First-principles data

Formula	Space group	Case	Method	Remark	Result
ordered Ba0.5Sr0.5Te	R3m, No. 160	As(Te) center (site 2 of 2), site fraction 1/14	r2SCAN+D4	-	net spin magnetic moment per cell 1 μ_B; max. atomic spin moment ms 0.608 μ_B
Mg2Ag4SnGeSe8	C2	-	DFT-PBEsol	-	average volume per atom 26.0 Å³/atom
BiAgSr (11-20) surface	P6_3mc, No. 186	slab thickness = 7.3 Å	DFT-PBEsol	-	specific surface energy 0.69 J/m^2
In2Sc3Y3N8	P2/m, No. 10	P(N) center (next to 1 In, 2 Sc and 3 Y), site fraction 1/16	DFT-HSE06	-	substitutional energy 2.36 eV
La3In2Ge	P-3m1	(10-10) surface, 14.0 Å film	AM05	doubtful: it includes the strain energy of another functional's geometry	specific surface energy 0.99 J/m^2
ordered Pt2Ge0.5Si0.5	P4/mmm, No. 123	-	DFT-r2SCAN	-	density of states N(E) averaged over approximately EF ± 0.4 eV 0.254 states/eV per atom
Co3Cu	P-6m2	Pd substituting for Cu, 12.5% Pd	DFT-PBEsol	-	density of states N(E) averaged over approximately EF ± 0.4 eV 0.971 states/eV per atom; spin polarization ratio near the Fermi energy -52.05 %; net spin magnetic moment per cell 38.37 μ_B; max. atomic spin moment ms 1.692 μ_B
Cd5Rb2As4	Cmcm, No. 63	neutral V(Cd) center (site 2 of 3), 44-atom supercell, referenced to the pure elements	DFT-HSE06	-	formation energy 1.88 eV
double perovskite CoFeLa2O6 (11-20) surface	R-3, No. 148	slab thickness = 5.4 Å	PBEsol+SOC	-	max. atomic spin moment ms 3.320 μ_B; max. abs. orbital moment on a single atom 0.147 μ_B
Al3CuCo3Ru	P4mm, No. 99	neutral V(Al) center (next to 9 Al, 1 Co and 4 Ru), 32-site supercell	DFT-r2SCAN	-	density of states N(E) averaged over approximately EF ± 0.4 eV 0.681 states/eV per atom; spin polarization ratio near the Fermi energy -43.38 %; net spin magnetic moment per cell 18.17 μ_B; max. atomic spin moment ms 2.028 μ_B
Ni7Ti6	R-3m, No. 166	neutral V(Ti) center (15-fold site), titanium-rich, 52 atoms/cell	DFT-HSE06	doubtful: it includes the strain energy of another functional's geometry	formation energy 2.94 eV
PtNbGe	P2_1/m, No. 11	-	DFT-HSE06	doubtful: it includes the strain energy of another functional's geometry	heat of formation -0.67 eV/atom
CdZn3Pt4Hf4	P-1, No. 2	-	PET-OMat-S (machine-learned potential)	-	B0 152 GPa
Hf2Te	-	(100) film, about 8 Å thick, with Ti for the outermost Hf	HISS	-	magnetization M 0.40 μB/atom
AlB2-type TiB2	-	Re(Ti) center, site fraction 1/8	DFT-HSE06	-	substitutional energy 3.44 eV
GaBAs2 (11-20) surface	P3m1, No. 156	slab thickness = 3.7 Å	SCAN	-	calculated direct band gap 1.565 eV